Computed values

Q: What does RPBE + Boltzmann transport with electron-phonon scattering give for MgIn [P4/mmm] (remark: the same calculation in r2SCAN missed its lab check)?
A: The ρph along the a axis at 295 K is 5.71 μΩ-cm, the electron-phonon resistivity at 295 K along [001] is 7.13 μΩ-cm, the phonon-limited electrical resistivity at 295 K from the direction-averaged conductivity is 6.11 μΩ-cm and the EMFP at 295 K (ρλ product / phonon-limited resistivity) is 13.1 nm.